Calculated properties

SnGeCr2Te6, sheet by HSE06 hybrid DFT (remark: doubtful: it includes the strain energy of another functional's geometry) -> mixing energy relative to isostructural GeCrTe$_{3}$ and SnCrTe$_{3}$ sheets 9.156 meV/atom